the reaction Ru(cyclo[C(CHCH3)CHCHCHCHCH])* → Ru* + cyclo[C(CHCH3)CHCHCHCHCH]* on Ru(10-11) by harmonic transition-state theory on r2SCAN+rVV10//rev-vdW-DF2 (remark: the same calculation in rev-vdW-DF2 missed its lab check on barriers; an adsorbate's ring lies on the surface, and has nearly left its metal; close to its periodic image, so may depend on the cell's size) => log10 k<sub>fwd</sub> (s⁻¹) at 200 °C -0.1, log10 k<sub>fwd</sub> (s⁻¹) at 300 °C 2.1, log10 k<sub>fwd</sub> (s⁻¹) at 400 °C 3.7